[rSCAN] rutile-type IrO2: density of states within about 0.2 eV of the Fermi energy = 0.490 states/eV per atom
[DFT (r2SCAN)] wurtzite MgSe (space group P63mc), -1.2% biaxial strain in the (10-10) plane: lowest optical phonon frequency at Γ (imaginary shown as negative) = 59.31 cm-1, lattice thermal conductivity at 300 K, averaged over x, y and z = 24.24 W/m·K, phonon thermal conductivity κph in the plane normal to c at 300 K = 23.02 W/m·K, lattice thermal conductivity parallel to c (300 K) = 26.68 W/m·K, orientation-averaged phonon thermal conductivity at 300 K for isotopically pure material = 26.67 W/m·K
[LAK] TaNbC (space group Cm, No. 8) (remark: doubtful: it includes the strain energy of another functional's geometry): ΔH_mix relative to Nb2C (P-31m) and Ta2C (P-31m) = -0.967 meV/atom
[DFT (PBEsol)] Hg2Zn3SeTe4 (space group R3m): volume = 29 Å3/atom